Simulation summary

We ran DFT-PBE on ordered HfSn0.5Si0.5O4 (P-1) (remark: doubtful: it includes the strain energy of another functional's geometry) and found that its energy relative to the composition-weighted average of HfSiO4 and HfSnO4 in their P21/c forms is 26.26 meV per atom.